Calculated properties

The reaction GeCl4(g) → GeCl3* + Cl* (dissociative adsorption) at two neighbouring rebonded atoms at a step's foot (bare Si and bare Si) on otherwise H-terminated Si(001)-(2×1) with rebonded SB steps (periodic surface cell, 4.73 nm²) was studied in HSE06-D3(BJ)//r2SCAN+rVV10 (remark: not checked against measurements), where its ΔE_ads before reaction (negative if bound) equals -0.59 eV and its energy of reaction, from isolated reactants to product equals -3.62 eV. Within r2SCAN+rVV10, the etch step (*O)3SiF + CH3F(g) → (*O)2SiF2 + *OCH3 (CH3F breaking the Si-O back bond) on low-cristobalite SiO2(101) carrying 4.9 single silanol (≡Si–OH) sites per nm² (supercell cross-section 1.63 nm²) (remark: not checked against measurements) is found to have an energy of adsorption before reaction (negative = favourable) of -0.46 eV and a ΔE_rxn from isolated reactants to product of 0.13 eV. The reaction SiH2Cl2(g) → SiHCl2* + H* (dissociative adsorption; SiHCl2 goes to the Ge atom and H to the Si atom) at neighbouring atoms of two dimers in one row (bare Si and bare Ge) on bare silicon (001) wafer surface, 2×1 reconstructed (periodic surface cell, 2.36 nm²) was studied in HSE06-D3(BJ)//r2SCAN+rVV10 (remark: not checked against measurements), where its ΔE_ads before reaction (negative if bound) equals -0.60 eV.